crystal, system, functional, remark, result
one C atom on free-standing graphene with a divacancy whose 4 rim atoms are replaced by N and O in turn, at the transition state for permeation, r2SCAN+rVV10, changing places with one of the sheet's atoms may be far easier, sheet distortion energy ΔE_dist 1.25 eV; total magnetic moment 0.00 μ_B
one S atom on free-standing pristine monolayer 1H-WSe2, at the transition state for passing through, r2SCAN+rVV10, bonds of the sheet break open; the guest pulls one of the sheet's atoms from its place, sheet distortion energy ΔE_dist 7.33 eV; total magnetic moment 0.00 μ_B
"one B atom on free-standing monolayer h-BN with a 21.8° tilt boundary of pentagons and heptagons, with B-B bonds", "at the permeation transition state, relaxed defect with two inequivalent sides, one labeled upper", r2SCAN+rVV10, "bonds of the sheet break open; the top is no saddle, but the path's highest minimum; changing places with one of the sheet's atoms may be far easier", sheet distortion energy ΔE_dist 4.29 eV; total magnetic moment 1 μ_B
individual V atom on a free-standing 1H-WSe2 monolayer in which O occupies one Se site of the upper Se plane, at the saddle point for penetration through the sheet, r2SCAN+rVV10, the path crosses beside the opening, E_def(sheet) 4.81 eV